Q: What does transition-state theory on HSE06-D3(BJ)//r2SCAN+rVV10 give for the reaction [C5H7O2]* + Hf(OiPr)4 → OiPr* + [C5H7O2]Hf(OiPr)3 (Hf(OiPr)4 = tetraisopropoxohafnium) at a full inhibitor layer of acetylacetone (enol) (bound by Hacac + NH2* → C5H7O2* + NH3; 3.4 per nm²), less one molecule per cell, on amorphous Si$_3$N$_4$ with surface densities of 4.3 NH$_2$ and 4.3 NH per nm² (1.16 nm² cell, gas at 10 Pa) (remark: not checked against measurements; crowded by its periodic images; its edge-sharing tetrahedra may be unusually reactive; one patch of a glass that a learned potential made; the slab has a lower form; with estimated vibrations)?
A: The log₁₀ of the net reaction rate per surface site (s⁻¹) at 150 °C, side reactions ignored is -30.2, the log₁₀ of the net reaction rate per surface site (s⁻¹) at 250 °C, side reactions ignored is -25.7 and the log₁₀ of the net reaction rate per surface site (s⁻¹) at 350 °C, side reactions ignored is -22.5.

Task: estimate the PBE0-D3(BJ)/SMD//B3LYP-D4 result for Ga-N cleavage by HF(aq) in a model of GaN in alkali (cluster: [Ga(OH)$_3$-NH$_2$]⁻) (3 further explicit waters, etchant at 1 mol/L, a path on which the metal first binds the new group) (remark: this method missed its lab check; the change with temperature is unreliable; the metal has fewer neighbors than in many solids, so may react far more easily than its film; the metal may hold too few waters; ωB97M-V's barriers on metals are below measured ones).
Answer: decadic logarithm of the Eyring–Polanyi rate per bond in s⁻¹ at 80 °C with etchant at 1 mol dm⁻³ 10.4

Q: What does ωB97M-V//ωB97X-D3(BJ) give for gaseous NbF5(OH2) (name: aquapentafluoroniobium)?
A: The F 2p contribution to the orbital from which the electron is removed in vertical ionisation is 77 %, the O 2p contribution to the orbital from which the electron is removed in vertical ionisation is 22 % and the r.m.s. radius of the orbital that loses an electron on vertical ionisation is 1.9 Å.

Q: What does r2SCAN meta-GGA give for the O–vacancy complex in Os in P6$_3$/mmc, #194 (remark: not checked against measurements)?
A: The common logarithm of the vacancy content per matrix atom that puts half of the O in O–vacancy complexes at 100 °C is -48.3, the common logarithm of the vacancy content per matrix atom that puts half of the O in O–vacancy complexes at 400 °C is -26.9 and the common logarithm of the vacancy content per matrix atom that puts half of the O in O–vacancy complexes at 800 °C is -17.0.

Task: estimate the r2SCAN+rVV10 result for initially unpassivated GaAs(110) with chlorine adsorbed to an areal density of 3.0 atoms/nm² (1.35 nm² cell) (remark: a rebuilt layer, which a real surface needn't reach; this method missed its lab check on level shifts).
Answer: ΔE$_{vac}$ vs. the unmodified surface (referenced to the potential deep in the slab) 0.62 eV

Q: What does harmonic transition-state theory on RPBE//rev-vdW-DF2 give for the reaction AlFI3* → AlFI2* + I* on Al/Rh-terminated RhAl(110) (remark: an adsorbate has partly split; the barrier may be too low, as DFT didn't follow the whole path)?
A: The log10 of the forward rate constant in s⁻¹ at 200 °C is 10.9, the log10 of the forward rate constant in s⁻¹ at 300 °C is 11.2 and the log10 of the forward rate constant in s⁻¹ at 400 °C is 11.4.

Q: What does RPBE ΔSCF on r2SCAN+rVV10 geometries give for an Al atom (in C5H14AlO; bonded to O and 2 C, and to O of the surface) of reacted AlMe2(OiPr) (turned into C5H14AlO (with H from the slab, on O)) on TiN(111), with a full layer of O in the places of the next N, and H on one O in three (coverage 1.08 per nm²) (remark: its lab check passed, but had no case like this; an idealized termination; its calibration, in a metal, may not carry over; other products may be lower; the hole is probably overscreened in this small cell)?
A: The Al 2p3/2 binding energy (referenced to the Fermi level, calibrated to one measured line) is 74.07 eV.

Task: estimate the HSE06 on r2SCAN geometries result for the 84 O atoms in amorphous Ga-Zn oxide (Ga:Zn = 1:2) (defect-free, quenched sample 1) (remark: such values missed their lab check; a learned potential made the glass).
Answer: mean absolute ¹⁷O quadrupolar coupling constant C_Q over all sites 3.74 MHz, ⟨abs(C_Q)⟩ of ¹⁷O over the 40 sites with 3 metal–O bonds each 4.77 MHz and ⟨abs(C_Q)⟩ of ¹⁷O over the 44 sites with 4 metal–O bonds each 2.80 MHz